{"formula": "Si₃C", "sg": "P4̄m2", "case": "biaxially strained by +3.6% in the (001) plane", "xc": "DFT-LDA", "volume per atom [A^3/atom]": 15.0}
{"formula": "RbCeOSe", "sg": "Pmm2", "xc": "DFT (PBEsol)", "remark": "without LO-TO splitting", "highest-frequency Γ mode without LO–TO splitting [cm-1]": 328}
{"formula": "BaSr₂O₃", "sg": "P3̄m1", "case": "P3̄m1 ordering, 33% unlike pairs", "xc": "DFT (PBEsol)", "volume per atom [A^3/atom]": 18.1}
{"formula": "glaserite-type K3NaSe2O8", "sg": "P-3m1", "case": "+3% uniaxial strain along [1-100], other dimensions held", "xc": "DFT (PBEsol)", "relative permittivity ε_r (electronic contribution, averaged over directions)": 2.520, "mean long-wavelength refractive index": 1.587}
{"formula": "t-hafnia", "case": "biaxially strained by -2% in the (001) plane", "xc": "rSCAN", "E(ε) − E(0) [meV/atom]": 18.52, "⟨σ_∥⟩ (tension positive) [GPa]": -13.58}
{"formula": "HfNb2CN2", "sg": "Immm", "xc": "DFT (PBE)", "density of electronic states g(E) within roughly 0.4 eV on either side of the Fermi level [states/eV per atom]": 0.395}
{"formula": "Mg₂Zn₂S₃Se", "sg": "Pm", "xc": "DFT (PBEsol)", "calculated E_gap [eV]": 1.83}
{"formula": "SrCaTi2O6", "sg": "I-42m", "case": "-1.5% biaxial strain in the (001) plane", "xc": "DFT (PBEsol)", "E(ε) − E(0) [meV/atom]": 5.314, "⟨σ_∥⟩ (tension positive) [GPa]": -4.943}
{"formula": "Li2BiNbO6", "sg": "Amm2", "xc": "r2SCAN meta-GGA", "remark": "doubtful", "effective mass of electrons [m0]": 0.71}
{"formula": "CoAg", "sg": "P6̄m2", "case": "-2% [112̄0] uniaxial strain", "xc": "MACE-MPA-0 (machine-learned potential)", "E(ε) − E(0) [meV/atom]": 3.050, "uniaxial normal stress (compression negative) [GPa]": -3.467}
{"formula": "Pt3Se4S2", "sg": "R3", "case": "+2% biaxial strain in the (0001) plane", "xc": "PBE+D3(BJ)", "(0001) out-of-plane strain [%]": -2.731}
{"formula": "Cd₃Hg₃S₄Se₂", "sg": "Cm", "case": "+1.6% [100] uniaxial strain", "xc": "Stillinger-Weber (force field)", "E(ε) − E(0) [meV/atom]": 1.621, "uniaxial normal stress (compression negative) [GPa]": 1.255}
{"formula": "GaVTe₄", "sg": "P2/m", "xc": "r2SCAN+D3(BJ)", "density of electronic states g(E) within roughly 0.4 eV on either side of the Fermi level [states/eV per atom]": 0.439, "maximum spin magnetic moment on a single atom [Bohr magnetons]": 1.678}
{"formula": "ZrSSe", "sg": "P3m1", "xc": "DFT-LDA", "volume per atom [A^3/atom]": 22.2}
{"formula": "LuCo4P2", "sg": "P42/mnm", "xc": "SevenNet-l3i5 (machine-learned potential)", "G_H [GPa]": 69.95, "Young's modulus (Voigt–Reuss–Hill average) [GPa]": 187.2, "C11 [GPa]": 245.2, "C12 [GPa]": 158.2, "C13 [GPa]": 161.8, "C33 [GPa]": 286.7}
{"formula": "Pt3Pd3GeSi2", "sg": "P-62m", "xc": "RPBE", "density of electronic states g(E) within roughly 0.2 eV on either side of the Fermi level [states/eV per atom]": 0.193}